First-principles data

rev-vdW-DF2//r²SCAN+rVV10 gives the etch step (*O)Si(OH)3 + H2O(g) + H2O(g) → *OH + H2O(g) + Si(OH)4(g) (H2O breaking the last Si-O back bond, with a second H2O as the proton's relay; once the site has reacted with 1 H2O) on OH-terminated a-SiO2, 4.1 OH/nm² (at a site where one Si atom starts bonded to O at 1.61, O at 1.62, O at 1.63, O at 1.64 Å, 1.45 nm² cell) (remark: r2SCAN+rVV10 missed its lab check on barriers; a higher saddle may lie on the way; one patch of a glass that a learned potential made; one site of one small amorphous model; the surface is metastable, as it has a lower form) a reaction barrier with respect to the adsorbed reactant of 1.76 eV, a transition-state energy vs. reactants at infinite separation of 0.49 eV, a reverse barrier height referenced to the adsorbed products of 1.42 eV and an Ea,overall (largest rise from any state to a later one, incl. desorption) of 1.96 eV.